Computed values

- orthorhombic Ti3Y2B2 (Pmmn, no. 59): r2SCAN meta-GGA volumetric mass density 4.71 g/cc, energy relative to competing phases 135 meV/atom, cohesive energy 5.33 eV/atom, N(EF) 0.86 per eV per atom
- BeSiF6 (R-3): r2SCAN meta-GGA volumetric mass density 3.43 g/cc, cohesive energy 5.04 eV/atom
- Ge5Se4S (R-3m): r2SCAN+rVV10 volumetric mass density 5.09 g/cc, energy relative to competing phases 12 meV/atom, cohesive energy 3.66 eV/atom, N(EF) 0.05 per eV per atom
- monoclinic Nb6C (P21/m, no. 11): r2SCAN meta-GGA volumetric mass density 8.25 g/cc, energy relative to competing phases 31 meV/atom, cohesive energy 6.82 eV/atom, N(EF) 0.97 per eV per atom
- Sr2FeRuO6 (P21/c): r2SCAN+U volumetric mass density 5.88 g/cc, energy relative to competing phases -60 meV/atom
- orthorhombic FeNb2 (Imma, no. 74): r2SCAN meta-GGA volumetric mass density 8.45 g/cc, energy relative to competing phases 99 meV/atom, cohesive energy 5.76 eV/atom, N(EF) 0.75 per eV per atom
- monoclinic VCuRb2O4 (P21/c, no. 14): r2SCAN meta-GGA volumetric mass density 3.97 g/cc, energy relative to competing phases 33 meV/atom, cohesive energy 4.74 eV/atom
- hexagonal Ti3ScSb4 (P63/mmc, no. 194): r2SCAN+rVV10 volumetric mass density 6.18 g/cc, energy relative to competing phases 25 meV/atom, cohesive energy 4.46 eV/atom, N(EF) 0.64 per eV per atom
- trigonal MoTi5C2N4 (P-3m1, no. 164): r2SCAN meta-GGA volumetric mass density 5.91 g/cc, energy relative to competing phases 45 meV/atom, cohesive energy 6.75 eV/atom, N(EF) 0.35 per eV per atom
- rhombohedral InYN2 (R-3m, no. 166): r2SCAN+rVV10 volumetric mass density 7.14 g/cc, energy relative to competing phases 62 meV/atom, cohesive energy 5.18 eV/atom
- YMgZrN3 (Cmcm): r2SCAN meta-GGA volumetric mass density 4.89 g/cc, energy relative to competing phases 436 meV/atom, cohesive energy 5.60 eV/atom
- tetragonal CoTh (I41/amd, no. 141): r2SCAN meta-GGA volumetric mass density 11.82 g/cc, energy relative to competing phases 11 meV/atom, cohesive energy 5.49 eV/atom, N(EF) 0.73 per eV per atom
- In2AlAsP2 (P1): r2SCAN+rVV10 volumetric mass density 4.46 g/cc, energy relative to competing phases 20 meV/atom, cohesive energy 3.66 eV/atom
- orthorhombic FeRbO2 (P212121, no. 19): r2SCAN+U volumetric mass density 4.26 g/cc, energy relative to competing phases -84 meV/atom
- perovskite ScYO3: r2SCAN meta-GGA volumetric mass density 4.93 g/cc, energy relative to competing phases 15 meV/atom, cohesive energy 7.19 eV/atom; vs measured: density 4.931 g/cm³ (perovskite, from unit-cell volume)
- monoclinic HfSbSiSe6 (C2/m, no. 12): r2SCAN+rVV10 volumetric mass density 5.50 g/cc, energy relative to competing phases 50 meV/atom, cohesive energy 4.11 eV/atom
- ZnB4Sb3 (P1): r2SCAN+rVV10 volumetric mass density 5.78 g/cc, energy relative to competing phases 67 meV/atom, cohesive energy 4.36 eV/atom, N(EF) 0.15 per eV per atom
- orthorhombic NiFeSi (Pnma, no. 62): DFT (PBEsol) volumetric mass density 7.31 g/cc, energy relative to competing phases 65 meV/atom, N(EF) 0.71 per eV per atom
- orthorhombic HfZn2O4 (Pnnm, no. 58): r2SCAN meta-GGA volumetric mass density 7.43 g/cc, energy relative to competing phases 55 meV/atom, cohesive energy 5.46 eV/atom
- monoclinic Zr2Se5 (P21/m, no. 11): r2SCAN+rVV10 volumetric mass density 5.79 g/cc, cohesive energy 5.00 eV/atom
- CaV4CoInSi (I4/mmm): r2SCAN meta-GGA volumetric mass density 5.44 g/cc, energy relative to competing phases 207 meV/atom, cohesive energy 4.30 eV/atom, N(EF) 0.58 per eV per atom
- SrMo2O6 (C2/m): r2SCAN meta-GGA volumetric mass density 4.96 g/cc, energy relative to competing phases 82 meV/atom, cohesive energy 5.81 eV/atom
- monoclinic CuLu3O5 (P21/m, no. 11): r2SCAN meta-GGA volumetric mass density 8.64 g/cc, energy relative to competing phases 104 meV/atom, cohesive energy 6.65 eV/atom
- hexagonal CoMnGe2 (P6/mmm, no. 191): r2SCAN meta-GGA volumetric mass density 7.53 g/cc, energy relative to competing phases 117 meV/atom, cohesive energy 3.99 eV/atom, N(EF) 0.35 per eV per atom
- monoclinic VCrF8 (P21/c, no. 14): r2SCAN+U+rVV10 volumetric mass density 3.27 g/cc, energy relative to competing phases 7 meV/atom
- monoclinic RuNi3Sb3 (C2/m, no. 12): r2SCAN+rVV10 volumetric mass density 9.44 g/cc, energy relative to competing phases 83 meV/atom, cohesive energy 4.41 eV/atom, N(EF) 0.52 per eV per atom
- tetragonal Ti2ZnBaN4 (P4/nmm, no. 129): r2SCAN+rVV10 volumetric mass density 5.32 g/cc, energy relative to competing phases 30 meV/atom, cohesive energy 5.44 eV/atom
- monoclinic Au3W2P5 (P21/m, no. 11): r2SCAN+rVV10 volumetric mass density 11.48 g/cc, energy relative to competing phases 205 meV/atom, cohesive energy 4.67 eV/atom, N(EF) 0.27 per eV per atom
- rhombohedral Hg3Sb2Se3 (R3m, no. 160): r2SCAN+D4 volumetric mass density 7.51 g/cc, energy relative to competing phases 119 meV/atom, N(EF) 0.23 per eV per atom
- monoclinic AuNi2 (P2/c, no. 13): r2SCAN meta-GGA volumetric mass density 13.43 g/cc, energy relative to competing phases 38 meV/atom, cohesive energy 4.20 eV/atom, N(EF) 0.74 per eV per atom
- trigonal AgTaBa (P-3m1, no. 164): r2SCAN meta-GGA volumetric mass density 7.05 g/cc, energy relative to competing phases 75 meV/atom, cohesive energy 4.39 eV/atom, N(EF) 0.80 per eV per atom
- tetragonal Co2HfSi2 (I4/mmm, no. 139), no spin: r2SCAN meta-GGA volumetric mass density 8.96 g/cc, cohesive energy 5.72 eV/atom, N(EF) 0.404 per eV per atom